Calculated properties

Fe2PtGa [P4/mmm] / DFT (r2SCAN) / interband ε_2 at 3 eV 13 / interband ε_2 at 5 eV 11
monoclinic YAu₆Ga₂ [C2/m, monoclinic] / DFT (r2SCAN) / interband ε_2 at 3 eV 9.8 / interband ε_2 at 5 eV 6.1
tetragonal LaRhBi₂ [I4/mmm, tetragonal] / r²SCAN+rVV10 / interband ε_2 at 3 eV 10 / interband ε_2 at 5 eV 8.5
Ca2PdAu3Zn4 [P-4m2] / DFT (r2SCAN) / interband ε_2 at 0.5 eV 121 / interband ε_2 at 0.75 eV 66 / interband ε_2 at 1 eV 37 / interband ε_2 at 1.25 eV 26 / interband ε_2 at 1.5 eV 18 / interband ε_2 at 2 eV 12